Simulation summary

- monoclinic zirconium dioxide, substitutional W impurity at the Zr site (WZr), charge -1, spin 3/2, about C1 symmetry, nucleus: Zr with 7 O at 2.05 to 2.27 Å, 3.18 Å from the atom with the most spin: r2SCAN on HSE06 geometries (remark: hardly checked against measurements for such a metal; the isotropic part lacks core polarization; in a test radical the isotropic part was over 25% off the all-electron value) ⁹¹Zr anisotropic hyperfine coupling constant b (A∥ = a + 2b) -0.24 MHz
- HfZrO4 [Pc], La on Zr's site next to Sr on Hf's site, polar orthorhombic phase, Hf and Zr in alternate (001) planes, charge 0, spin 1/2, about C1 symmetry, nucleus: Zr with 7 O at 2.11 to 2.19 Å, 2.14 Å from the atom with the most spin: PBEsol on HSE06 geometries (remark: the defect's images may have set the spin's place; the isotropic part lacks core polarization) ⁹¹Zr anisotropic hyperfine coupling constant b (A∥ = a + 2b) 0.20 MHz
- bixbyite indium(III) oxide, Zr–F complex (Zr(In)–F(i)), charge +1, spin 1/2, on the In site with 6 O at a mean 2.19 Å, about C1 symmetry, nucleus: Zr with 6 O at 2.08 to 2.19 Å and 1 F at 2.09 Å, part of the defect, 2.14 Å from the atom with the most spin: PBEsol on HSE06 geometries (remark: a lower, rearranged state exists; the isotropic part lacks core polarization) ⁹¹Zr anisotropic hyperfine coupling constant b (A∥ = a + 2b) -0.71 MHz
- magnesium oxide (MgO) [Fm-3m], substitutional Zr impurity at the Mg site (ZrMg), charge +1, spin 1/2, about D4h symmetry, nucleus: Zr with 6 O at 2.10 to 2.18 Å, part of the defect and with the most spin: DD-PBE0 on HSE06 geometries (remark: hardly checked against measurements for such a metal; the orbital term is left out, and may be large; the isotropic part lacks core polarization) ⁹¹Zr anisotropic hyperfine coupling constant b (A∥ = a + 2b) 25.1 MHz
- monoclinic hafnia [P21/c], Si–Zr complex (SiHf–ZrHf), charge +1, spin 1/2, about C1 symmetry, nucleus: Zr with 7 O at 2.01 to 2.52 Å, part of the defect, 4.1 Å from the atom with the most spin: DD-PBE0 on HSE06 geometries (remark: the isotropic part lacks core polarization) ⁹¹Zr anisotropic hyperfine coupling constant b (A∥ = a + 2b) -0.65 MHz
- wurtzite aluminum nitride [P63mc], Zr–Zr complex (ZrAl–ZrAl), charge -1, spin 1/2, about Cs symmetry, nucleus: Zr with 5 N at 2.10 to 2.79 Å, part of the defect, 2.79 Å from the atom with the most spin: DD-PBE0 on HSE06 geometries (remark: hardly checked against measurements for such a metal; the orbital term is left out, and may be large; the isotropic part lacks core polarization) ⁹¹Zr anisotropic hyperfine coupling constant b (A∥ = a + 2b) -14.2 MHz